Calculations on TiNi3Al6 [Amm2] with r²SCAN (remark: doubtful: the cell and its end members may not have kept one structure) yield an enthalpy of mixing ΔH_mix from the I4/mmm end members Ti2Al3 and Ni2Al3 of 69.74 meV per atom.